{"compound": "amorphous HfO2 with 6.7 OH per 100 Å² of surface", "system": "(cyclopentadienyl)tris(dimethylamido)zirconium adsorbed on a full inhibitor layer of aniline (bound by aniline + OH* → C6H6N* + H2O; 4.2 per nm²), 1.19 nm² periodic slab, gas held at 10 Pa", "method": "transition-state theory on HSE06-D3(BJ)//r²SCAN+rVV10", "remark": "not checked against measurements; one patch of a glass that a learned potential made; with estimated vibrations", "log10(θ) at adsorption-desorption equilibrium for the intact molecule, 250 °C, reactions ignored": -8.3}